First-principles data

Within r²SCAN+rVV10, a (110)-oriented surface of Ca2Bi intermetallic (space group No. 139) is found to have a specific surface energy of 0.69 J/m2.
The (11-20) surface of Y2Ge (space group P-62m) was studied in r²SCAN+rVV10, where its specific surface energy equals 1.30 J/m2.